Calculated properties

WSe2, nanosheet by HSE06@PBE -> ionization potential 5.3 eV
Hf2TiSnS8, nanosheet, strained +3.2% along both in-plane axes by WC -> ionization potential 6.5 eV
TiSeTe, nanosheet, with the lattice vectors of HfSeTe by revPBE (remark: doubtful) -> ionization potential 4.7 eV
InGaS2, sheet, on the lattice of InGaSe2 by HSEsol (remark: doubtful) -> ionization potential 6.6 eV